DFT results

We ran HSEsol on InAsS$_3$ (Cmc2$_1$) and found that its net magnetic moment μ is 0.00 μ_B/atom.
When MnIrCl$_6$ (Fm$\bar{3}$m) is calculated with r²SCAN, the net magnetic moment μ is 0.75 μ_B/atom.